Calculated properties

1. TiIrO4 (space group Pmmm), +2% uniaxial strain along [010], other dimensions held: PBE mean distance to the nearest neighbour 1.995 Å, shortest distance from O to its first shell of neighbours 1.988 Å, longest distance from O to its first shell of neighbours 2.019 Å